Computed values

TlPt2Se3 (No. 164) / r2SCAN meta-GGA / mean atomic volume: 24.2 Å^3/atom